Computed values

| compound | case | functional | remark | lattice thermal conductivity suppression (1 − κ_L/κ_L,0) at 300 K [%] | additional thermal resistivity at 300 K [m K/kW] |
|---|---|---|---|---|---|
| beta-SiC | substitutional In on the C site (In_C), q = +2, S = 3/2, without phonon–carrier scattering, n_def = 1×10²⁰ cm⁻³ | r²SCAN + T-matrix and Boltzmann transport | this method missed its lab check on dopants that give free carriers; the defect's scattering is probably a little low; leaves out scattering by the defect's spin or reorientation; may not be converged in the phonon mesh | 64 | 3.5 |